Calculated properties

| Crystal | Space group | System | Functional | Result |
|---|---|---|---|---|
| TiNiCu4Al2 | Pmmm | neutral Ni-on-Ti antisite, 32-atom cell | optB86b-vdW | electronic density of states near the Fermi level (within about 0.4 eV) 0.547 states/eV per atom |
| Mg3Au2InGe3 | Cm | - | PBEsol | mean atomic volume 20 A^3/atom |